DFT results

PtPdSe2S2 (P21/c), +1.6% biaxial strain in the (001) plane, other dimensions held by PBEsol → hole effective mass mh* harmonically averaged over directions 0.715 m_e, strain energy Es 3.867 meV/atom, mean in-plane stress σ∥ (positive = tensile) 1.885 GPa
TiGeSi2N4O2 (P1), +1% uniaxial strain parallel to [010] by PBE → hole effective mass mh* harmonically averaged over directions 2.701 m_e, strain energy Es 0.582 meV/atom, σ_uniaxial (tensile > 0) 1.456 GPa
thortveitite-type In2Si2O7, +2.4% uniaxial strain parallel to [100] by PBEsol (remark: doubtful) → hole effective mass mh* harmonically averaged over directions 2.391 m_e
Na2ZnSe2 (Ibam), cell parameters taken from Na2ZnS2 by LDA → hole effective mass mh* harmonically averaged over directions 0.424 m_e
Mg2C2O3Se3 (C2), cell parameters taken from Mg2C2O3S3 by PBE → hole effective mass mh* harmonically averaged over directions 0.902 m_e
LaYO3 (P-3m1), +1.6% biaxial strain parallel to (0001), zero out-of-plane strain by LDA → hole effective mass mh* harmonically averaged over directions 9.115 m_e, strain energy Es 8.626 meV/atom, mean in-plane stress σ∥ (positive = tensile) 5.848 GPa
cubic perovskite CaZrO3, cell parameters taken from SrZrO3 by TPSS (remark: doubtful) → hole effective mass mh* harmonically averaged over directions 1.306 m_e
ordered ZnS0.5Se0.5 (P3m1), (0001)-plane biaxial strain: +0.8% by LDA → hole effective mass mh* harmonically averaged over directions 0.330 m_e
LaYAl2O6 (I-42m), +2.4% biaxial strain in the (001) plane, other dimensions held by PBEsol (remark: doubtful) → hole effective mass mh* harmonically averaged over directions 2.422 m_e
LaBiAl2O6 (R32) by PBEsol → hole effective mass mh* harmonically averaged over directions 1.727 m_e
rock salt CsCl by PBEsol (remark: doubtful) → hole effective mass mh* harmonically averaged over directions 1.800 m_e
KAuBrI (R3m), pressurized to 1.5 GPa by PBEsol → hole effective mass mh* harmonically averaged over directions 0.547 m_e
Hf3S4Se2 (P-3m1) by optB88-vdW (remark: doubtful: the gap is so narrow that the bands may be inverted) → hole effective mass mh* harmonically averaged over directions 0.272 m_e
vacancy-ordered double perovskite Cs2PbCl6, +2.25% [111] uniaxial strain, lateral dimensions fixed by PBE+D3(BJ) (remark: doubtful) → hole effective mass mh* harmonically averaged over directions 2.225 m_e
rutile TiO2 (P42/mnm) by rev-vdW-DF2 → hole effective mass mh* harmonically averaged over directions 2.802 m_e [experimental value: TiO2 (anatase, I41/amd): hole mass 0.8 m_e (298 K)]
ordered Ge0.2Si0.8C (I-4), -1% uniaxial strain parallel to [110] by PBEsol → hole effective mass mh* harmonically averaged over directions 0.490 m_e, strain energy Es 1.439 meV/atom, σ_uniaxial (tensile > 0) -3.789 GPa
GeSSe, free-standing 2D crystal, cell parameters taken from SnSSe by LDA (VWN) → hole effective mass mh* harmonically averaged over directions 0.411 m_e
Hf2TiSiO8 (I-4m2) by LDA → hole effective mass mh* harmonically averaged over directions 5.853 m_e
ordered Ge0.5Si0.5O2 (C2), -1.5% [001] uniaxial strain, lateral dimensions fixed by rSCAN → hole effective mass mh* harmonically averaged over directions 4.342 m_e
ordered Cd0.8Zn0.2Se (I-4m2), +1.6% uniaxial strain parallel to [001] by mBJ → hole effective mass mh* harmonically averaged over directions 0.412 m_e
CuInClBr (Amm2) by TPSS (remark: doubtful) → hole effective mass mh* harmonically averaged over directions 0.952 m_e
NaTlF4 (R-3m) by LDA (remark: doubtful) → hole effective mass mh* harmonically averaged over directions 2.818 m_e
Zn4SiGe3N8 (P1), +2.4% uniaxial strain along [010] by r2SCAN → hole effective mass mh* harmonically averaged over directions 0.982 m_e, strain energy Es 4.136 meV/atom, σ_uniaxial (tensile > 0) 4.780 GPa
Sr2HfZrO6 (Fm-3m), at 3 GPa by PBEsol (remark: doubtful) → hole effective mass mh* harmonically averaged over directions 1.239 m_e